Calculated properties

At the ωB97M-V//ωB97X-D3(BJ) level, the gas-phase dissociation Nb(NtBu)Br3⁺ → Nb(NtBu)Br2⁺ + Br (remark: not checked against measurements) shows a fragmentation energy at 0 K of 2.08 eV.